Formula & Functional & Remark & Activation energy (Ea) relative to the adsorbed reactant state [eV] \\
\hline
the reaction CCO* → C2* + O* on Ru(10-11) & rev-vdW-DF2 & this method missed its lab check & 1.48 \\
elementary step CHC* + * → C2* + H* on Mo(110) & r2SCAN+rVV10//rev-vdW-DF2 & the same calculation in rev-vdW-DF2 missed its lab check & 1.02 \\
the reaction COOH* → COH* + O* on Ir(211) & RPBE//rev-vdW-DF2 & - & 1.91 \\
reaction Mo((CH3)3CNH)(NH3)* → Mo((CH3)3CN)(NH3)* + H* on Mo/N-terminated β-Mo2N(001) & optB88-vdW//rev-vdW-DF2 & the same calculation in rev-vdW-DF2 missed its lab check; the program warned about an electronic state; the barrier may be too low, as DFT didn't follow the whole path & 1.15 \\